LDA gives Sc$_{3}$FeBC$_{3}$ (Cm) a magnetization M of 0.12 Bohr magnetons per atom.
r²SCAN predicts that Bi$_{2}$Sb$_{2}$P$_{3}$Cl$_{3}$ (Cm) (remark: doubtful: it includes the strain energy of another functional's geometry) has a formation enthalpy of -0.08 eV/atom.